Relaxed structures from a DFT study of these cases:
- the reaction CuCl2(NH3)* + NH3(g) → CuCl2(NH3)2* at a top Cu atom (originally bonded to 3 O) on bare CuO(111)
- the reaction CuCl2(NH3)2* + 2 H* (on O) → Cu vacancy holding 2 H + CuCl2(NH3)2(g) at a top Cu atom (originally bonded to 3 O) on bare CuO(111)
- the reaction Cu* + 2 HCl(g) + 2 NH3(g) → Cu vacancy holding 2 H + CuCl2(NH3)2(g) at a top Cu atom (originally bonded to 3 O) on bare CuO(111)
- the etch reaction CuO(s) + 2 HCl(g) + 2 NH3(g) → CuCl2(NH3)2(g) + H2O(g) of bulk CuO (P21/c)
- a top Cu atom (originally bonded to 3 O) carrying 2 Cl and 1 NH3 (the surface has 2 H on its O atoms) on bare CuO(111)
- a top Cu atom (originally bonded to 3 O) carrying 2 Cl and 2 NH3 (the surface has 2 H on its O atoms) on bare CuO(111)

They can include metastable forms and reference structures, such as a clean host or a free molecule. Learned potentials proposed many of the starting structures, and made any amorphous part.

A slab (Cl2Cu64H8N2O64, net moment 1.6 μB), relaxed in r2SCAN+rVV10 with the first 32 atoms held:
140
Lattice="11.4928 0 0 -4.6043 12.0532 0 0 0 27.5" pbc="T T F"
O -0.957 4.084 6
O 1.908 4.104 6.036
O 4.789 4.084 6
O 7.654 4.104 6.036
O -3.258 10.11 6.002
O -0.391 10.13 6.024
O 2.489 10.11 6.002
O 5.355 10.13 6.024
Cu 0.477 5.282 6.406
Cu 3.379 5.284 6.414
Cu 6.224 5.282 6.406
Cu 9.125 5.284 6.414
Cu -1.823 11.306 6.404
Cu 1.077 11.31 6.412
Cu 3.924 11.306 6.404
Cu 6.823 11.31 6.412
Cu 1.653 2.388 6.542
Cu 4.533 2.367 6.522
Cu 7.399 2.388 6.542
Cu 10.28 2.367 6.522
Cu -0.644 8.418 6.542
Cu 2.236 8.392 6.523
Cu 5.103 8.418 6.542
Cu 7.982 8.392 6.523
O 1.373 0.529 6.86
O 4.236 0.52 6.859
O 7.12 0.529 6.86
O 9.982 0.52 6.859
O 1.934 6.548 6.859
O 7.68 6.548 6.859
O -0.93 6.558 6.861
O 4.816 6.558 6.861
O 4.576 2.573 8.445
O 10.325 2.578 8.443
O 2.291 8.61 8.437
O 8.046 8.61 8.437
O 1.683 2.564 8.463
O 7.427 2.561 8.463
O -0.604 8.586 8.463
O 5.144 8.577 8.469
Cu 1.406 0.711 8.818
Cu 4.267 0.725 8.827
Cu 7.145 0.708 8.815
Cu 10.019 0.736 8.813
Cu -0.883 6.748 8.831
Cu 4.86 6.741 8.844
Cu 1.988 6.784 8.821
Cu 7.736 6.783 8.819
Cu 0.271 3.79 8.884
Cu 3.122 3.769 8.87
Cu 6.012 3.787 8.888
Cu 8.864 3.77 8.859
Cu -2.012 9.804 8.917
Cu 0.824 9.784 8.894
Cu 3.729 9.798 8.898
Cu 6.58 9.78 8.879
O 1.705 4.979 9.345
O 7.45 4.976 9.339
O -1.189 4.949 9.353
O 4.559 4.948 9.373
O -3.479 10.958 9.365
O -0.585 10.973 9.421
O 2.271 10.953 9.367
O 5.161 10.976 9.37
O 1.452 1.037 10.725
O 7.186 1.031 10.723
O 10.048 0.989 10.749
O 4.298 0.988 10.757
O 7.804 7.046 10.76
O -0.795 7.062 10.756
O 2.046 7.056 10.767
O 4.934 7.059 10.784
Cu -0.013 2.183 11.193
Cu 2.894 2.218 11.215
Cu 5.719 2.199 11.172
Cu 8.627 2.198 11.217
Cu -2.252 8.258 11.241
Cu 1.749 5.227 11.272
Cu 4.611 5.246 11.304
Cu 7.491 5.223 11.267
Cu -1.127 5.254 11.267
Cu 3.478 8.229 11.27
Cu 6.396 8.239 11.293
Cu 0.633 8.272 11.279
Cu 5.225 11.227 11.301
Cu -3.396 11.282 11.271
Cu 2.338 11.28 11.268
Cu -0.508 11.219 11.39
O 10.061 3.399 11.637
O 1.414 3.388 11.656
O 4.323 3.403 11.66
O 7.163 3.381 11.652
O -0.811 9.398 11.78
O 4.923 9.39 11.777
O 2.089 9.453 11.785
O 7.814 9.455 11.764
O -1.096 5.41 13.237
O 1.815 5.428 13.225
O 7.52 5.42 13.23
O -3.292 11.56 13.17
O 2.385 11.599 13.171
O 5.343 11.551 13.244
O -0.332 11.673 13.232
O 4.641 5.511 13.284
H -0.969 8.625 13.342
Cu -1.325 3.563 13.558
Cu 1.581 3.591 13.581
Cu 7.189 3.597 13.578
Cu -2.529 6.672 13.626
Cu 0.371 6.653 13.623
Cu -0.08 0.735 13.708
Cu 2.782 0.739 13.651
Cu 8.493 0.735 13.698
Cu 5.644 0.777 13.674
Cu 4.458 3.656 13.699
Cu 3.204 6.719 13.707
Cu 6.122 6.695 13.696
Cu -3.523 9.687 13.691
Cu 1.984 9.724 13.707
Cu 5.032 9.777 13.69
O -1.064 7.878 13.99
O 7.558 7.863 14.02
O 1.772 7.865 14.073
O 1.374 1.892 14.17
O 4.285 1.903 14.241
O 7.048 1.887 14.173
O 9.975 1.876 14.156
O 4.698 7.997 14.341
H 4.683 7.999 15.307
H -0.744 8.227 15.62
H 4.121 1.029 15.822
Cl -2.921 10.275 15.836
Cl 1.751 10.53 15.871
Cu -0.593 10.535 16.234
N 3.865 0.415 16.62
N -0.498 8.604 16.557
H 0.435 8.288 16.795
H 2.906 0.65 16.859
H -1.173 8.263 17.231
H 4.46 0.68 17.398

A slab (Cl2Cu64H8N2O64, net moment 1.8 μB), relaxed in r2SCAN+rVV10 with the first 32 atoms held:
140
Lattice="11.4928 0 0 -4.6043 12.0532 0 0 0 27.5" pbc="T T F"
O -0.957 4.084 6
O 1.908 4.104 6.036
O 4.789 4.084 6
O 7.654 4.104 6.036
O -3.258 10.11 6.002
O -0.391 10.13 6.024
O 2.489 10.11 6.002
O 5.355 10.13 6.024
Cu 0.477 5.282 6.406
Cu 3.379 5.284 6.414
Cu 6.224 5.282 6.406
Cu 9.125 5.284 6.414
Cu -1.823 11.306 6.404
Cu 1.077 11.31 6.412
Cu 3.924 11.306 6.404
Cu 6.823 11.31 6.412
Cu 1.653 2.388 6.542
Cu 4.533 2.367 6.522
Cu 7.399 2.388 6.542
Cu 10.28 2.367 6.522
Cu -0.644 8.418 6.542
Cu 2.236 8.392 6.523
Cu 5.103 8.418 6.542
Cu 7.982 8.392 6.523
O 1.373 0.529 6.86
O 4.236 0.52 6.859
O 7.12 0.529 6.86
O 9.982 0.52 6.859
O 1.934 6.548 6.859
O 7.68 6.548 6.859
O -0.93 6.558 6.861
O 4.816 6.558 6.861
O 4.586 2.575 8.446
O 10.334 2.585 8.441
O 2.291 8.609 8.439
O 8.045 8.611 8.438
O 1.691 2.562 8.463
O 7.436 2.567 8.462
O -0.604 8.586 8.463
O 5.144 8.579 8.467
Cu 1.414 0.712 8.817
Cu 4.275 0.729 8.826
Cu 7.155 0.714 8.808
Cu 10.029 0.745 8.812
Cu -0.881 6.748 8.833
Cu 4.862 6.739 8.842
Cu 1.986 6.78 8.822
Cu 7.737 6.784 8.82
Cu 0.28 3.79 8.89
Cu 3.129 3.768 8.872
Cu 6.021 3.79 8.892
Cu 8.873 3.775 8.864
Cu -2.013 9.805 8.913
Cu 0.825 9.784 8.889
Cu 3.731 9.801 8.894
Cu 6.578 9.784 8.873
O 4.565 4.944 9.379
O -1.179 4.951 9.361
O 1.714 4.973 9.352
O 7.458 4.978 9.351
O -3.478 10.96 9.361
O -0.586 10.977 9.411
O 2.272 10.959 9.355
O 5.163 10.988 9.357
O 1.479 1.032 10.728
O 7.21 1.037 10.714
O 4.319 0.988 10.76
O 10.071 1 10.754
O 2.036 7.046 10.765
O -0.798 7.066 10.756
O 4.938 7.057 10.771
O 7.807 7.05 10.762
Cu 0.016 2.192 11.197
Cu 2.911 2.219 11.228
Cu 5.746 2.197 11.173
Cu 8.649 2.206 11.216
Cu -2.255 8.26 11.239
Cu 1.769 5.212 11.289
Cu 7.502 5.233 11.281
Cu -1.106 5.256 11.276
Cu 4.627 5.25 11.31
Cu 3.471 8.22 11.254
Cu 6.396 8.239 11.285
Cu 0.634 8.271 11.273
Cu 5.218 11.24 11.29
Cu -3.397 11.282 11.264
Cu 2.335 11.287 11.25
Cu -0.503 11.215 11.373
O 10.081 3.403 11.642
O 1.439 3.37 11.685
O 4.354 3.397 11.674
O 7.185 3.388 11.664
O 4.92 9.409 11.701
O -0.813 9.399 11.77
O 2.086 9.461 11.766
O 7.813 9.461 11.764
O -1.06 5.399 13.249
O 1.889 5.49 13.233
O 5.274 11.482 13.245
O -3.307 11.585 13.172
O -0.317 11.648 13.222
O 2.363 11.618 13.152
O 7.524 5.435 13.252
O 4.656 5.465 13.289
H -0.952 8.622 13.325
Cu -1.309 3.551 13.559
Cu 7.204 3.607 13.584
Cu -2.505 6.667 13.63
Cu 0.412 6.668 13.608
Cu 4.977 9.642 13.607
Cu -0.156 0.664 13.693
Cu 2.796 0.68 13.691
Cu 8.468 0.72 13.7
Cu 5.626 0.782 13.662
Cu 4.405 3.624 13.665
Cu 1.667 3.705 13.686
Cu 6.119 6.733 13.702
Cu 3.288 6.773 13.706
Cu -3.468 9.693 13.691
Cu 2.042 9.729 13.689
O -1.034 7.871 13.971
O 1.812 7.887 14.049
O 7.608 7.887 14.016
O 7.025 1.892 14.179
O 9.958 1.855 14.161
O 4.724 7.933 14.161
O 1.351 1.929 14.335
O 4.243 1.875 14.274
H 1.296 1.916 15.298
H -0.646 8.224 15.569
Cl -2.603 10.383 15.785
H 4.263 1.017 15.86
Cl 2.021 10.498 15.875
Cu -0.294 10.515 16.212
N -0.26 8.577 16.468
H 0.687 8.224 16.562
N 4.298 0.385 16.686
H 5.153 0.614 17.183
H -0.841 8.249 17.231
H 3.511 0.617 17.284

A slab (Cl2Cu64H8N2O64, net moment 1.2 μB), relaxed in r2SCAN+rVV10 with the first 32 atoms held:
140
Lattice="11.4928 0 0 -4.6043 12.0532 0 0 0 27.5" pbc="T T F"
O -0.957 4.084 6
O 1.908 4.104 6.036
O 4.789 4.084 6
O 7.654 4.104 6.036
O -3.258 10.11 6.002
O -0.391 10.13 6.024
O 2.489 10.11 6.002
O 5.355 10.13 6.024
Cu 0.477 5.282 6.406
Cu 3.379 5.284 6.414
Cu 6.224 5.282 6.406
Cu 9.125 5.284 6.414
Cu -1.823 11.306 6.404
Cu 1.077 11.31 6.412
Cu 3.924 11.306 6.404
Cu 6.823 11.31 6.412
Cu 1.653 2.388 6.542
Cu 4.533 2.367 6.522
Cu 7.399 2.388 6.542
Cu 10.28 2.367 6.522
Cu -0.644 8.418 6.542
Cu 2.236 8.392 6.523
Cu 5.103 8.418 6.542
Cu 7.982 8.392 6.523
O 1.373 0.529 6.86
O 4.236 0.52 6.859
O 7.12 0.529 6.86
O 9.982 0.52 6.859
O 1.934 6.548 6.859
O 7.68 6.548 6.859
O -0.93 6.558 6.861
O 4.816 6.558 6.861
O 4.572 2.581 8.437
O 10.321 2.584 8.442
O 2.291 8.604 8.441
O 8.043 8.609 8.44
O 1.678 2.563 8.465
O 7.424 2.565 8.462
O -0.61 8.588 8.471
O 5.145 8.579 8.468
Cu 1.397 0.713 8.825
Cu 4.261 0.735 8.81
Cu 7.144 0.71 8.809
Cu 10.016 0.742 8.814
Cu -0.886 6.749 8.836
Cu 4.857 6.741 8.843
Cu 1.988 6.775 8.821
Cu 7.729 6.779 8.817
Cu 0.266 3.79 8.891
Cu 3.115 3.771 8.874
Cu 6.008 3.791 8.886
Cu 8.861 3.773 8.865
Cu -2.019 9.811 8.908
Cu 0.826 9.783 8.884
Cu 3.732 9.798 8.898
Cu 6.576 9.785 8.882
O 7.446 4.973 9.349
O 4.553 4.948 9.373
O -1.191 4.954 9.362
O 1.7 4.974 9.362
O -3.481 10.961 9.373
O -0.585 10.976 9.417
O 2.27 10.951 9.354
O 5.161 10.985 9.367
O 1.438 1.037 10.738
O 4.284 1.03 10.725
O 7.176 1.032 10.712
O 10.038 0.999 10.753
O 2.051 7.035 10.771
O 7.781 7.03 10.761
O -0.809 7.072 10.773
O 4.929 7.055 10.774
Cu -0.025 2.187 11.208
Cu 2.871 2.232 11.222
Cu 5.712 2.211 11.164
Cu 8.615 2.199 11.221
Cu -2.289 8.217 11.25
Cu 2.326 11.274 11.249
Cu 1.736 5.225 11.301
Cu 7.457 5.217 11.281
Cu -1.143 5.254 11.279
Cu 4.587 5.251 11.311
Cu 0.658 8.231 11.282
Cu 3.477 8.221 11.274
Cu 6.381 8.236 11.291
Cu 5.219 11.245 11.311
Cu -3.413 11.281 11.286
Cu -0.498 11.304 11.359
O 10.045 3.404 11.639
O 1.396 3.395 11.678
O 4.309 3.405 11.666
O 7.153 3.376 11.661
O 4.92 9.418 11.713
O 7.814 9.445 11.748
O -0.811 9.446 11.781
O 2.071 9.441 11.786
H -0.841 9.349 12.756
O 2.368 11.605 13.134
O -1.145 5.405 13.244
O 7.425 5.42 13.243
O -3.297 11.533 13.198
O -0.35 11.679 13.216
O 1.766 5.454 13.263
O 4.572 5.473 13.279
O 5.304 11.491 13.264
Cu -1.356 3.549 13.563
Cu 1.542 3.605 13.609
Cu 7.145 3.592 13.587
Cu 8.878 6.631 13.648
Cu 4.952 9.657 13.624
Cu -0.105 0.702 13.719
Cu 2.757 0.733 13.677
Cu 8.479 0.709 13.7
Cu 5.631 0.774 13.664
Cu 4.406 3.633 13.685
Cu 0.312 6.658 13.669
Cu 6.014 6.725 13.691
Cu 3.181 6.758 13.738
Cu -3.517 9.658 13.692
Cu 2.06 9.734 13.718
O -1.165 7.872 13.938
O 7.502 7.862 13.997
O 9.949 1.859 14.146
O 1.699 7.898 14.123
O 4.631 7.942 14.136
O 1.346 1.889 14.164
O 7.03 1.875 14.172
O 4.266 1.884 14.253
H -1.335 8.413 14.726
H 0.825 8.147 15.782
Cl -2.471 10.036 15.751
Cl 2.213 10.571 15.849
H 4.245 0.891 15.865
Cu -0.143 10.398 16.238
N 0.249 8.474 16.582
N 4.171 0.256 16.678
H -0.546 7.856 16.704
H 3.241 0.394 17.061
H 4.847 0.586 17.36
H 0.833 8.403 17.409

A slab (Cl2Cu64H8N2O64, net moment 2 μB), relaxed in r2SCAN+rVV10 with the first 32 atoms held:
140
Lattice="11.4928 0 0 -4.6043 12.0532 0 0 0 27.5" pbc="T T F"
O -0.957 4.084 6
O 1.908 4.104 6.036
O 4.789 4.084 6
O 7.654 4.104 6.036
O -3.258 10.11 6.002
O -0.391 10.13 6.024
O 2.489 10.11 6.002
O 5.355 10.13 6.024
Cu 0.477 5.282 6.406
Cu 3.379 5.284 6.414
Cu 6.224 5.282 6.406
Cu 9.125 5.284 6.414
Cu -1.823 11.306 6.404
Cu 1.077 11.31 6.412
Cu 3.924 11.306 6.404
Cu 6.823 11.31 6.412
Cu 1.653 2.388 6.542
Cu 4.533 2.367 6.522
Cu 7.399 2.388 6.542
Cu 10.28 2.367 6.522
Cu -0.644 8.418 6.542
Cu 2.236 8.392 6.523
Cu 5.103 8.418 6.542
Cu 7.982 8.392 6.523
O 1.373 0.529 6.86
O 4.236 0.52 6.859
O 7.12 0.529 6.86
O 9.982 0.52 6.859
O 1.934 6.548 6.859
O 7.68 6.548 6.859
O -0.93 6.558 6.861
O 4.816 6.558 6.861
O 4.574 2.575 8.445
O 10.325 2.587 8.44
O 2.286 8.605 8.441
O 8.038 8.612 8.439
O 1.679 2.562 8.465
O 7.426 2.567 8.461
O -0.611 8.584 8.464
O 5.142 8.583 8.467
Cu 1.412 0.716 8.826
Cu 4.27 0.73 8.825
Cu 7.152 0.713 8.806
Cu 10.027 0.748 8.813
Cu -0.889 6.744 8.832
Cu 4.846 6.743 8.833
Cu 1.974 6.776 8.828
Cu 7.725 6.78 8.816
Cu 0.27 3.789 8.898
Cu 3.115 3.766 8.875
Cu 6.009 3.79 8.885
Cu 8.862 3.773 8.865
Cu -2.018 9.809 8.91
Cu 0.82 9.782 8.887
Cu 3.726 9.803 8.89
Cu 6.576 9.793 8.871
O -1.192 4.948 9.367
O 4.553 4.947 9.366
O 1.703 4.971 9.366
O 7.446 4.973 9.352
O -3.48 10.971 9.365
O -0.589 10.978 9.407
O 2.266 10.959 9.35
O 5.158 10.992 9.354
O 1.476 1.029 10.75
O 7.211 1.037 10.712
O 4.317 0.987 10.76
O 10.069 1.002 10.756
O 2.007 7.044 10.774
O 7.774 7.036 10.757
O -0.819 7.059 10.757
O 4.896 7.058 10.762
Cu 0.012 2.193 11.214
Cu 2.907 2.215 11.241
Cu 5.744 2.196 11.163
Cu 8.648 2.206 11.225
Cu -2.278 8.246 11.21
Cu 6.353 8.23 11.249
Cu 2.324 11.288 11.244
Cu 1.741 5.211 11.308
Cu 7.482 5.223 11.286
Cu -1.127 5.257 11.285
Cu 4.6 5.253 11.293
Cu 3.437 8.225 11.254
Cu 0.605 8.269 11.276
Cu 5.207 11.244 11.288
Cu -3.399 11.287 11.283
Cu -0.517 11.212 11.37
O 4.354 3.4 11.648
O 1.438 3.367 11.692
O 7.179 3.38 11.673
O 10.077 3.407 11.656
O 4.894 9.414 11.693
O 7.78 9.451 11.666
O -0.851 9.396 11.751
O 2.051 9.466 11.761
O 2.365 11.619 13.146
O -3.328 11.505 13.244
O 5.269 11.485 13.243
O -0.307 11.629 13.218
O -1.1 5.423 13.263
O 7.495 5.442 13.255
O 1.827 5.49 13.253
O 4.611 5.473 13.266
H -1.002 8.632 13.3
Cu 5.619 0.788 13.621
Cu -1.317 3.565 13.574
Cu 4.379 3.635 13.636
Cu 7.193 3.613 13.593
Cu -2.54 6.686 13.647
Cu 0.359 6.694 13.64
Cu -3.63 9.636 13.581
Cu 4.942 9.648 13.606
Cu -0.154 0.647 13.726
Cu 8.467 0.725 13.696
Cu 1.634 3.693 13.711
Cu 6.067 6.733 13.694
Cu 3.236 6.774 13.706
Cu 2.076 9.726 13.684
Cu 2.797 0.618 13.777
O -1.088 7.928 13.998
O 7.558 7.901 14.044
O 1.767 7.902 14.05
O 4.676 7.938 14.147
O 4.241 1.89 14.22
O 7.015 1.892 14.186
O 9.959 1.857 14.153
O 1.353 1.905 14.341
H 1.371 1.849 15.307
H -0.654 8.734 15.457
H 4.775 1.417 15.913
Cl 2.419 10.408 15.875
Cu 0.192 10.996 16.242
N -0.247 9.093 16.346
Cl -2.019 11.55 16.325
H 6.274 1.025 16.474
H 0.589 8.541 16.516
N 5.284 0.826 16.593
H -0.928 8.927 17.08
H 4.997 1.087 17.53

A slab (Cl2Cu64H8N2O64), relaxed in r2SCAN+rVV10 with the first 32 atoms held:
140
Lattice="11.4928 0 0 -4.6043 12.0532 0 0 0 27.5" pbc="T T F"
O -0.957 4.084 6
O 1.908 4.104 6.036
O 4.789 4.084 6
O 7.654 4.104 6.036
O -3.258 10.11 6.002
O -0.391 10.13 6.024
O 2.489 10.11 6.002
O 5.355 10.13 6.024
Cu 0.477 5.282 6.406
Cu 3.379 5.284 6.414
Cu 6.224 5.282 6.406
Cu 9.125 5.284 6.414
Cu -1.823 11.306 6.404
Cu 1.077 11.31 6.412
Cu 3.924 11.306 6.404
Cu 6.823 11.31 6.412
Cu 1.653 2.388 6.542
Cu 4.533 2.367 6.522
Cu 7.399 2.388 6.542
Cu 10.28 2.367 6.522
Cu -0.644 8.418 6.542
Cu 2.236 8.392 6.523
Cu 5.103 8.418 6.542
Cu 7.982 8.392 6.523
O 1.373 0.529 6.86
O 4.236 0.52 6.859
O 7.12 0.529 6.86
O 9.982 0.52 6.859
O 1.934 6.548 6.859
O 7.68 6.548 6.859
O -0.93 6.558 6.861
O 4.816 6.558 6.861
O 4.571 2.573 8.447
O 10.321 2.581 8.445
O 2.292 8.61 8.44
O 8.043 8.612 8.436
O 1.674 2.567 8.464
O 7.424 2.564 8.462
O -0.604 8.58 8.466
O 5.143 8.588 8.463
Cu 1.398 0.711 8.813
Cu 4.262 0.722 8.822
Cu 7.144 0.708 8.807
Cu 10.016 0.738 8.819
Cu -0.887 6.747 8.842
Cu 1.983 6.789 8.83
Cu 4.858 6.752 8.828
Cu 7.736 6.788 8.822
Cu 0.265 3.794 8.891
Cu 3.113 3.771 8.863
Cu 6.01 3.791 8.877
Cu 8.86 3.773 8.861
Cu -2.012 9.798 8.92
Cu 0.823 9.779 8.895
Cu 3.731 9.803 8.901
Cu 6.577 9.785 8.881
O 4.553 4.954 9.344
O 7.446 4.981 9.339
O -1.195 4.95 9.368
O 1.702 4.984 9.354
O -3.477 10.957 9.361
O -0.586 10.968 9.422
O 2.267 10.951 9.361
O 5.161 10.983 9.377
O 1.437 1.034 10.718
O 4.289 0.985 10.75
O 7.184 1.033 10.709
O 10.039 0.992 10.763
O -0.799 7.058 10.775
O 2.033 7.066 10.789
O 4.934 7.07 10.755
O 7.805 7.054 10.765
Cu -0.02 2.182 11.2
Cu 2.874 2.202 11.209
Cu 5.717 2.188 11.166
Cu 8.619 2.201 11.216
Cu -1.142 5.25 11.281
Cu 1.737 5.238 11.282
Cu 7.49 5.233 11.267
Cu 4.611 5.258 11.253
Cu 3.477 8.238 11.279
Cu -2.25 8.259 11.276
Cu 0.618 8.281 11.296
Cu 6.393 8.25 11.291
Cu 5.226 11.228 11.322
Cu -3.386 11.273 11.261
Cu 2.323 11.283 11.256
Cu -0.507 11.218 11.39
O 4.305 3.406 11.627
O 7.151 3.388 11.648
O 1.41 3.396 11.659
O 10.053 3.392 11.658
O -0.814 9.401 11.797
O 4.924 9.409 11.752
O 2.074 9.456 11.817
O 7.816 9.455 11.781
O -3.246 11.565 13.138
O 2.389 11.648 13.147
O 4.654 5.421 13.217
O 7.518 5.429 13.228
O -0.312 11.691 13.217
O -1.126 5.381 13.253
O 1.798 5.453 13.252
O 5.329 11.501 13.266
Cu -1.335 3.534 13.582
Cu 1.56 3.602 13.578
Cu 4.435 3.575 13.558
Cu 7.228 3.602 13.567
Cu 6.088 6.701 13.628
H -0.984 8.6 13.614
Cu -0.061 0.701 13.686
Cu 2.8 0.731 13.689
Cu 8.501 0.731 13.664
Cu 5.642 0.792 13.69
Cu 0.316 6.602 13.679
Cu -2.541 6.669 13.687
Cu 3.268 6.674 13.685
Cu -3.539 9.71 13.716
Cu 4.997 9.67 13.706
Cu 2.103 9.814 13.715
O 1.371 1.9 14.122
O 4.668 7.875 14.098
O 7.541 7.864 14.055
O 9.985 1.842 14.201
O 4.282 1.909 14.233
O 7.068 1.898 14.174
O -1.066 7.798 14.169
O 1.773 7.886 14.173
H 1.739 8.032 15.135
H 9.933 0.732 15.804
H 6.804 8.045 15.827
Cl -3.169 10.436 15.839
Cl 2.312 10.267 15.872
H 5.187 7.92 16.069
Cu 5.941 10.282 16.067
N 6.027 8.384 16.412
H 4.097 11.851 16.386
N 5.108 12 16.428
H 9.936 0.25 17.372
H 6.202 8.159 17.385

A slab (Cl2Cu64H8N2O64), relaxed in r2SCAN+rVV10 with the first 32 atoms held:
140
Lattice="11.4928 0 0 -4.6043 12.0532 0 0 0 27.5" pbc="T T F"
O -0.957 4.084 6
O 1.908 4.104 6.036
O 4.789 4.084 6
O 7.654 4.104 6.036
O -3.258 10.11 6.002
O -0.391 10.13 6.024
O 2.489 10.11 6.002
O 5.355 10.13 6.024
Cu 0.477 5.282 6.406
Cu 3.379 5.284 6.414
Cu 6.224 5.282 6.406
Cu 9.125 5.284 6.414
Cu -1.823 11.306 6.404
Cu 1.077 11.31 6.412
Cu 3.924 11.306 6.404
Cu 6.823 11.31 6.412
Cu 1.653 2.388 6.542
Cu 4.533 2.367 6.522
Cu 7.399 2.388 6.542
Cu 10.28 2.367 6.522
Cu -0.644 8.418 6.542
Cu 2.236 8.392 6.523
Cu 5.103 8.418 6.542
Cu 7.982 8.392 6.523
O 1.373 0.529 6.86
O 4.236 0.52 6.859
O 7.12 0.529 6.86
O 9.982 0.52 6.859
O 1.934 6.548 6.859
O 7.68 6.548 6.859
O -0.93 6.558 6.861
O 4.816 6.558 6.861
O 4.578 2.58 8.439
O 10.325 2.586 8.443
O 2.288 8.608 8.439
O 8.039 8.608 8.44
O 1.68 2.562 8.466
O 7.43 2.567 8.462
O -0.61 8.584 8.473
O 5.138 8.586 8.463
Cu 1.392 0.71 8.819
Cu 4.258 0.732 8.809
Cu 7.142 0.715 8.811
Cu 10.01 0.743 8.813
Cu -0.882 6.745 8.844
Cu 4.863 6.749 8.832
Cu 1.994 6.777 8.822
Cu 7.735 6.781 8.821
Cu 0.27 3.79 8.896
Cu 3.119 3.77 8.867
Cu 6.016 3.793 8.881
Cu 8.868 3.775 8.87
Cu -2.021 9.805 8.91
Cu 0.823 9.783 8.889
Cu 3.725 9.804 8.9
Cu 6.572 9.783 8.882
O -1.185 4.951 9.381
O 1.706 4.972 9.364
O 4.558 4.952 9.356
O 7.451 4.976 9.353
O -3.483 10.956 9.368
O -0.59 10.971 9.424
O 2.264 10.961 9.354
O 5.157 10.984 9.369
O 1.421 1.036 10.727
O 4.273 1.031 10.723
O 7.163 1.042 10.717
O 10.022 1.004 10.748
O 2.078 7.034 10.766
O 7.801 7.035 10.768
O -0.792 7.068 10.782
O 4.956 7.069 10.755
Cu -0.039 2.188 11.208
Cu 2.852 2.218 11.225
Cu 5.705 2.209 11.172
Cu 8.607 2.204 11.228
Cu 1.759 5.221 11.301
Cu 7.497 5.218 11.285
Cu -1.114 5.255 11.302
Cu 4.621 5.267 11.272
Cu -2.269 8.213 11.273
Cu 0.675 8.224 11.288
Cu 3.501 8.236 11.275
Cu 6.398 8.245 11.304
Cu 5.205 11.238 11.306
Cu -3.421 11.274 11.276
Cu 2.293 11.29 11.257
Cu -0.516 11.302 11.365
O 4.29 3.421 11.646
O 1.391 3.389 11.69
O 7.143 3.384 11.668
O 10.039 3.405 11.669
O 2.07 9.456 11.739
O -0.796 9.436 11.815
O 4.95 9.414 11.767
O 7.835 9.436 11.776
H -0.809 9.348 12.793
O 4.676 5.431 13.237
O 7.549 5.402 13.249
O 5.259 11.545 13.217
O -3.33 11.561 13.165
O 2.291 11.61 13.16
O -0.403 11.704 13.203
O -1.063 5.41 13.273
O 1.833 5.417 13.264
Cu -1.35 3.565 13.595
Cu 1.511 3.584 13.617
Cu 4.411 3.602 13.576
Cu 7.204 3.578 13.586
Cu 6.119 6.681 13.647
Cu -0.152 0.72 13.652
Cu 2.713 0.741 13.714
Cu 8.422 0.715 13.705
Cu 5.568 0.782 13.683
Cu -2.505 6.643 13.712
Cu 0.409 6.666 13.699
Cu 3.277 6.709 13.691
Cu -3.48 9.674 13.714
Cu 2.175 9.695 13.683
Cu 4.854 9.705 13.702
O -1.047 7.884 14.032
O 1.836 7.871 14.006
O 7.579 7.836 14.067
O 4.735 7.863 14.078
O 1.278 1.884 14.22
O 4.212 1.92 14.208
O 6.98 1.88 14.191
O 9.901 1.869 14.188
H -1.114 8.366 14.87
Cl 3.442 10.24 15.537
Cl -2.575 10.168 15.725
H 6.881 8.183 15.859
H 10.334 0.893 15.973
H 5.273 8.27 16.124
H 0.422 0.736 16.319
Cu 6.357 10.503 16.325
N 6.172 8.602 16.477
N 10.994 0.36 16.55
H 6.311 8.262 17.422
H 10.805 0.605 17.518
